Simulation summary

Task: estimate the DFT (r2SCAN) result for LaRhAl$_{4}$Si$_{2}$ (P4/mmm, tetragonal).
Answer: room-temperature resistivity 34 uOhm cm